Crystal & Space group & Method & Remark & Result \\
\hline
Ti$_2$V$_2$N & P4/mmm & WC & doubtful: it includes the strain energy of another functional's geometry & mixing energy relative to Ti$_4$N and V$_4$N in the Pm$\bar{3}$m structure -8.108 meV per atom \\
Zr$_6$FeGa$_2$ & P$\bar{6}$2m & GAM & - & average DOS within approximately ±0.4 eV of the Fermi level 1.140 states/eV per atom \\